Simulation summary

With rev-vdW-DF2 with HSE06 band edges, we obtain for the H interstitial in ordered Hf0.5Zr0.5O2 (P-1, triclinic) (ordered structure, atoms exchanged with the bulk elements) (remark: a lower state may be missing; not checked against measurements) a formation energy with the Fermi level at midgap of 0.16 eV and a ground-state defect charge for EF − EV = Eg/2 of 1 e. With scalar-relativistic ωB97M-V, we obtain for an isolated pair of neutral Li and Bi atoms (lowest electronic state found, spin-unrestricted) (remark: unlike r2SCAN's) a net unpaired electron count at an internuclear distance of 1.6 Å of 0.00. Calculations on the H interstitial in cubic Y2O3 (Ia-3, cubic) (charge -1, atom: O with 4 Y at 2.21 to 2.29 Å, 2.5 Å from the defect) with r2SCAN ΔSCF (remark: such values missed their lab check) yield an O 1s BE shift vs. pristine crystal of -0.38 eV, an initial-state contribution to the O 1s core-level shift relative to the perfect crystal of -0.40 eV and a core-hole screening component of the oxygen 1s XPS chemical shift vs. the defect-free crystal of 0.02 eV. With a mean-field microkinetic model on rev-vdW-DF2 (worse than guessing on published processes), we obtain for thermal ALD of Ir on Ir(111) from IrCl3, then Zn(C2H5)2 (doses: 10 Pa for 2 s then 100 Pa for 10 s, with 5 s purges) (remark: this model missed its lab check; whether it grows is reversed if a metal atom can join or leave the film with one halogen; by-products leave only because the model's crowding weakens their binding; self-limited growth; growth may be false, as a reactant would probably just condense) a net GPC (Ir, 200 °C) of 16 atoms/nm². With HSE06 on r2SCAN geometries, we obtain for Cd on In's site at the coherent twin boundary on (111) in InAs (F-43m, cubic) (rotation-type twin, total supercell charge -1) (remark: not checked against measurements) a dopant segregation energy at the site closest to the fault plane, taken from the side of the polar fault with the lower dopant energy, negative values meaning segregation is favored of 0.001 eV and a dopant segregation energy at the most favorable site near the fault, taken from the side of the polar fault with the lower dopant energy, negative values meaning segregation is favored of -0.001 eV. With RPBE//PBE0-D3(BJ), we obtain for the gas-phase reaction MoO2I → MoO2 + I (remark: not checked against measurements) a ΔH_298K of reaction of 289.5 kJ/mol. Calculations on randomly placed Si atoms on Ti sites in TiN (Fm-3m, cubic) (Ti-site fraction 24%, overall site fraction 12.0/100) with GGA-PBEsol yield a DOS at EF of 0.37 states/(eV atom). With transition-state theory on HSE06-D3(BJ)//r2SCAN+rVV10, we obtain for the reaction SiH2* → SiH* + H* (decomposition of an adsorbed fragment; the group's H moves to a surface Si atom that is bonded to its site) bridging neighbouring atoms of two dimers in one row (Si and Si) on otherwise clean Si (001)-2×1 surface with +3.0% in-plane lattice strain (A = 2.51 nm² per surface cell) (remark: r2SCAN+rVV10 missed its lab check on barriers; a bare dimer is flat rather than buckled in some state; a state with two lone dangling bonds may have a lower, spin-polarized form; on this stretched face a flat dimer may be lower; the reference surface isn't in its lowest form) a log10 of the rate constant in s⁻¹ from the start of the path at 400 °C of 6.0, a log10 of the rate constant in s⁻¹ from the start of the path at 600 °C of 7.7, a log10 of the rate constant in s⁻¹ from the start of the path at 800 °C of 8.8 and a log10 of the rate constant in s⁻¹ from the start of the path at 1000 °C of 9.5. Calculations on a Zn atom (bonded to 4 O at 1.93 to 2.07 Å) in amorphous InGaZnO4 (defect-free, quenched sample 4) with r²SCAN (remark: such values missed their lab check; a learned potential made the glass) yield a ⁶⁷Zn quadrupolar coupling constant C_Q of 17.1 MHz and a ηQ of 0.44. Calculations on the loss of one N atom from adsorbed NHN to the Rh(111) surface, leaving NH* and N* with RPBE//rev-vdW-DF2 yield an activation energy (Ea) relative to the adsorbed reactant state of 1.20 eV. With r²SCAN, we obtain for Gd,Ti-codoped t-HfO2 (P42/nmc) with 6.25% Gd and 3.12% Ti on the cation sublattice and 1.56% of O sites vacant for charge compensation (zero external stress, random alloy modelled by one Hf29Gd2TiO63 SQS) (remark: not checked against measurements; the tetragonal cell is distorted, and is tetragonal only on average) a mean optical dielectric constant of 4.71. With CCSD(T)//ωB97X-D3(BJ), we obtain for the ion-pair process e⁻ + CF3CH2CH3 → [CF3]⁻ + [C2H5]⁺ + e⁻ (gas phase) (parent molecule: 1,1,1-trifluoropropane) (remark: not checked against measurements) a thermochemical reaction threshold ΔE(0 K) of 10.67 eV. With optB88-vdW//r2SCAN+rVV10, we obtain for tricarbonyl(trimethylenemethane)ruthenium adsorbed on a full inhibitor layer of 1,3-dimethylimidazol-2-ylidene (bound by IMe → C5H7N2* + ½ H2; 3.8 per nm²), less one molecule per cell, on clean Ru(0001) surface (A = 1.57 nm² per cell) (remark: not checked against measurements; the adsorbed precursor has a lower state, perhaps behind a barrier) an adsorption energy for molecular (undissociated) adsorption, negative if favorable of -0.98 eV. With rev-vdW-DF2, we obtain for the reaction CH3O* → CH3* + O* on Si-terminated NiSi2(111) (remark: not checked against measurements) a reaction energy with each species adsorbed separately of -0.17 eV. Calculations on an isolated pair of neutral Ba and Ta atoms (lowest electronic state found, relative to the separate atoms) with scalar-relativistic CCSD(T) (remark: not checked against measurements; lacks spin-orbit coupling, which matters here) yield an energy relative to the separated atoms at R = 2.6 Å of -0.608 eV. Calculations on the reaction Ru(tmm)(CO)3 → Ru(tmm)(CO)2* + CO (Ru(tmm)(CO)3 = tricarbonyl(trimethylenemethane)ruthenium) at a full inhibitor layer of acetylacetone (enol) (bound by Hacac + NH2* → C5H7O2* + NH3; 3.4 per nm²) on a-Si3N4 with 4.3 NH2/nm² and 4.3 NH/nm² (A = 1.16 nm² per cell) with ωB97M-V//r2SCAN+rVV10 (remark: not checked against measurements; from a constrained structure, not a true saddle; its edge-sharing tetrahedra may be unusually reactive; one patch of a glass that a learned potential made; the slab has a lower form) yield an energy of the transition state with respect to the separated reactants of 5.79 eV, a ΔE‡ (from the adsorbed state) of 6.32 eV and a transition-state energy difference between the inhibited and uninhibited surfaces (inhibited − uninhibited, each at its best site) of 4.94 eV. Calculations on an intermediate of the gas-phase reaction Zr(N(CH3)2)4 + cyclo[OSiH2OSiH2] → Zr(OSiH2OSiH2N(CH3)2)(N(CH3)2)3 (singlet, with both the old and the new bonds; second reactant: a molecular model of a siloxane ring of two Si; surface modeled: silica) with ωB97X-D3(BJ) yield a Zr-N bond length (bond that breaks during the reaction) of 2.27 angstrom, a Mayer bond order of the Zr–N bond broken in the reaction of 0.46, a Si-O bond length (bond that breaks during the reaction) of 1.79 angstrom, a Mayer bond order of the Si–O bond broken in the reaction of 0.73, a d(Zr–O) for the bond formed by the reaction of 2.25 angstrom and a MBO(Zr–O) for the bond formed during the reaction of 0.29. With GGA-PBEsol, we obtain for rutile TiO2 codoped with 1 Al_Ti and 1 F_O per 8 f.u. (most energetically favorable configuration examined, (110) film with -2% biaxial misfit strain, symmetry Cm, ideal rutile parent-cell axes a ≤ b) (remark: the same calculation in r2SCAN+rVV10 missed its lab check; the cell is polar, so this may be a frozen ferroelectric's response; r2SCAN+rVV10 missed a lab check of how strain shifts anatase's soft mode; undoped rutile TiO2 comes out much too soft) a frequency of the a-polarised soft phonon of 69 cm-1, a soft-mode wavenumber along b of 69 cm-1, a soft-mode frequency along the c axis of 171 cm-1, a soft-mode share of the a-axis lattice permittivity of 0.32, a relative contribution of the soft mode to the lattice dielectric constant along b of 0.32 and a relative contribution of the soft mode to the lattice dielectric constant along c of 0.13. With TASK, we obtain for interstitial O near the interface of amorphous Al2O3 on amorphous InGa3Zn2O8 (1.2 Å into the amorphous Al2O3 from interface 2, bonded to 1 Ga + 1 O + 1 Zn at charge +2, bonded to 2 Al + 1 Zn at charge -2) (remark: one site in one model; shallow levels aren't counted; includes a wider rearrangement of the stack) a lowest-formation-energy charge state with the Fermi level at the valence band edge of amorphous InGa3Zn2O8 of 0.00 e and a stable defect charge for the Fermi level at the bottom of the conduction band of amorphous InGa3Zn2O8 of -2 e. Calculations on a C atom (in C6H16NSi; bonded to 2 H, N and C; one of 2 alike) of the adsorbed product of the step O-H* + SiMe3(NEt2) → O-SiMe2(NEt2)* + CH4 on α-cristobalite SiO2(101) slab with single (Q3) silanols at a coverage of 4.9 nm⁻² (surface concentration Γ = 0.61 nm⁻²) with r2SCAN on r2SCAN+rVV10 geometries (remark: the product may have lower forms) yield a Bader effective charge of carbon in the ground state of 0.32 e, a Bader charge on core-ionised C, counting the hole's positive charge of -0.76 e, an increase in the adsorbate's Bader electron population with the core hole (an overestimate of the charge transfer) of 0.07 and a range (max − min) of C 1s shifts over like atoms in the initial-state approximation of 0.23 eV. Calculations on the complex formed by the H interstitial and an O-site vacancy in monoclinic HfO2 (P21/c, monoclinic) (ground-state structure at each charge state q) with DD-r2SCAN (remark: not checked against measurements) yield a (1−/2−) charge transition level above the VBM of 5.95 eV, a d(ET − EV)/dp, -1/-2 level of 17 meV/GPa and a pressure coefficient of EC − ε(-1/-2) of -9 meV/GPa. Calculations on B on Si's site next to interstitial H in Si2N2O (Cmc21) (charge +1, spin 1/2, about C1 symmetry, nucleus: Si with 1 O at 1.61 Å and 3 N at 1.69 to 1.80 Å, 1.8 Å from the atom with the most spin) with r2SCAN on HSE06 geometries (remark: the isotropic part lacks core polarization) yield a Si-29 contact hyperfine constant of 21.8 MHz and a ²⁹Si anisotropic hyperfine parameter b (with A∥ = a + 2b) of -0.29 MHz. Calculations on the reaction Mo(NMe2)4 → Mo(NMe2)3* + NMe2* (with one of the surface's OH pulled off it and onto the Mo in the product's settled form, so that the unit has no bond to the surface; Mo(NMe2)4 = tetrakis(dimethylamido)molybdenum) on amorphous Al2O3 with 7.2 OH per 100 Å² of surface (1.11 nm² periodic slab, gas held at 10 Pa) with transition-state theory on optB88-vdW//r2SCAN+rVV10 (remark: r2SCAN+rVV10 missed its lab check on sticking probabilities; a higher saddle may lie on the way; a lower, reacted state exists; a product has no bond to the surface, and might desorb; a structure isn't fully relaxed; crowded by its periodic images; one patch of a glass that a learned potential made; other bonds change too; the product can fall back, so it assumes a further step that takes 1 s; the slab has a lower form; with estimated vibrations) yield a log10 of the site-normalized net reaction rate in s⁻¹ at 150 °C, with competing channels neglected of -9.6, a log10 of the site-normalized net reaction rate in s⁻¹ at 250 °C, with competing channels neglected of -11.2, a log10 of the site-normalized net reaction rate in s⁻¹ at 350 °C, with competing channels neglected of -12.4 and a log10 of the site-normalized net reaction rate in s⁻¹ at 450 °C, with competing channels neglected of -13.2. With r2SCAN+rVV10, we obtain for trimethylgallium adsorbed on clean RuAl(110) (coverage 1.00 per nm², reacted: split into GaCH3 (on Ru), CH3 (on Ru) and CH3 (on Al and Ru), 2 Ga-C bonds opened) (remark: this method missed its lab check; other products may be lower) an E_ads for reactive adsorption from the gas phase (negative if exothermic) of -3.15 eV.